We ran DFT (PBE) on a (100) slab of tetragonal BaLiTeF in #129 (film 6.7 angstroms in thickness) and found that its calculated band gap is 1.61 eV.
We ran PBE+D3(BJ) on a (100) slab of orthorhombic Ga2AlAsSb2 in #44 (film 4.3 angstroms in thickness) and found that its calculated band gap is 0.86 eV.